Simulation summary

We ran DFT (PBEsol) on ScAlO₃ (scandium aluminate) (space group R32) (remark: doubtful) and found that its hole effective mass (harmonic mean over directions) is 1.748 m₀. When InGaSSe (space group R3m) (uniaxial strain ε = -3% along [112̄0]) is calculated with r²SCAN+D3(BJ), the hole effective mass (harmonic mean over directions) is 0.355 m₀, the strain energy per atom is 6.409 meV per atom and the applied uniaxial stress (σ > 0 for tension) is -2.703 GPa. When In3ScN4 (space group Pc) (on the lattice of In3AlN4) is calculated with DFT-LDA (remark: doubtful), the hole effective mass (harmonic mean over directions) is 0.476 m₀. We ran PBE+D3(BJ) on Cd₆S₅Se (space group P4̄m2) and found that its hole effective mass (harmonic mean over directions) is 0.282 m₀, its Hill-averaged shear modulus GH is 15.30 GPa, its VRH Young's modulus is 42.16 GPa, its C11 is 83.98 GPa and its C12 is 37.01 GPa. When YLuAl₂O₆ (space group P3̄m1) (under biaxial strain of +1.6% in the (101̄0) plane, other dimensions fixed) is calculated with mBJ, the hole effective mass (harmonic mean over directions) is 1.681 m₀. We ran MS2 on LiMg₆GaO₈ (space group P4/mmm) (uniaxial strain ε = +1% along [110]) and found that its hole effective mass (harmonic mean over directions) is 1.423 m₀. We ran DFT (PBE) on CdHgZn₃Se₅ (space group Imm2) and found that its hole effective mass (harmonic mean over directions) is 0.118 m₀. When GaAlN₂ (space group Pmn2₁) (-3% equibiaxial strain in (100)) is calculated with PW91, the hole effective mass (harmonic mean over directions) is 0.601 m₀. We ran r2SCAN meta-GGA on Ta₂O₅ (tantala) (space group Pbam) and found that its hole effective mass (harmonic mean over directions) is 4.913 m₀. We ran PBE+D3(BJ) on edgarbaileyite (Hg₆Si₂O₇) (+1.6% [100] uniaxial strain, lateral dimensions fixed) and found that its hole effective mass (harmonic mean over directions) is 0.771 m₀ and its applied uniaxial stress (σ > 0 for tension) is 4.396 GPa. When NaLiBa₂As₂ (space group P6̄2m) (-3% equibiaxial strain in (101̄0)) is calculated with DFT (PBE), the hole effective mass (harmonic mean over directions) is 0.265 m₀, the strain energy per atom is 9.558 meV per atom and the average in-plane normal stress (+ tensile, − compressive) is -1.734 GPa. In the lab, unstrained SiC (4H, P63mc) shows a hole mass of 1 m_e (density-of-states). When 21R-silicon carbide (+4.5% [0001] uniaxial strain, lateral dimensions fixed) is calculated with DFT (PBEsol), the hole effective mass (harmonic mean over directions) is 0.670 m₀, the strain energy per atom is 33.15 meV per atom and the applied uniaxial stress (σ > 0 for tension) is 22.00 GPa. When CdInS₂Br (space group C2/m) is calculated with DFT (PBE), the hole effective mass (harmonic mean over directions) is 2.312 m₀, the Hill-averaged shear modulus GH is 17.20 GPa, the VRH Young's modulus is 44.68 GPa, the Poisson's ratio (Voigt–Reuss–Hill average) is 0.299 and the polycrystalline longitudinal sound velocity is 3.495 km/s. When GeSi₃ (space group Pmm2) (under 2 GPa) is calculated with GFN1-xTB (tight binding) (remark: doubtful: the gap is so narrow that the bands may be inverted), the hole effective mass (harmonic mean over directions) is 0.236 m₀. We ran rev-vdW-DF2 on WMo₃O₁₂ (space group Pm) (-0.75% equibiaxial strain in (001)) and found that its hole effective mass (harmonic mean over directions) is 1.785 m₀, its strain energy per atom is 1.272 meV per atom and its average in-plane normal stress (+ tensile, − compressive) is -2.063 GPa. When Tl3AlGa2S3Se3 (space group Cm) is calculated with r²SCAN+D3(BJ) (remark: doubtful), the hole effective mass (harmonic mean over directions) is 0.475 m₀. When Cu2Cd3P10 (space group R3m) (-1% uniaxial strain along [1-100]) is calculated with DFT (PBE) (remark: doubtful), the hole effective mass (harmonic mean over directions) is 0.466 m₀. When CdI2-type hafnium diselenide (+1% equibiaxial strain in (0001)) is calculated with PBE+D3(BJ) (remark: doubtful: the gap is so narrow that the bands may be inverted), the hole effective mass (harmonic mean over directions) is 0.386 m₀. We ran DFT (PBEsol) on InScZnO₄ (space group R3m) (uniaxial strain ε = +1.5% along [11̄00]) and found that its hole effective mass (harmonic mean over directions) is 1.970 m₀, its strain energy per atom is 1.092 meV per atom and its applied uniaxial stress (σ > 0 for tension) is 2.051 GPa. When Al₅P₂As₃ (space group R3m) is calculated with r²SCAN+rVV10, the hole effective mass (harmonic mean over directions) is 0.308 m₀. When Mg3Hf2O7 (space group Cmc21) is calculated with r2SCAN meta-GGA (remark: doubtful), the hole effective mass (harmonic mean over directions) is 1.087 m₀. We ran r2SCAN meta-GGA on GaAl₃O₆ (space group R3) (+1.2% equibiaxial strain in (0001)) and found that its hole effective mass (harmonic mean over directions) is 1.886 m₀. When Ge₃Si₃N₈ (space group Pm) (uniaxial strain ε = -1.5% along [010]) is calculated with DFT (PBEsol) (remark: doubtful), the hole effective mass (harmonic mean over directions) is 5.834 m₀. We ran DFT-LDA on MgGe₃O₄ (space group P4mm) and found that its hole effective mass (harmonic mean over directions) is 1.256 m₀.